strontium vanadium molybdenum oxide (Sr2VMoO6) in P4/mmm by r2SCAN+U → nearest-neighbour V–O distance 1.86 Å, nearest-neighbour Mo–O distance 1.97 Å, nearest-neighbour Sr–O distance 2.67 Å
strontium platinum tin antimonide (SrPt2SnSb) in P4/nmm by DFT-r2SCAN → principal component of the electric field gradient at the antimony site 1.55 ×10²¹ V/m², EFG asymmetry (Sb) 0.00, absolute value of the nuclear quadrupole coupling constant of antimony 20.4 MHz, frequency of the uppermost Sb NQR line 6.11 MHz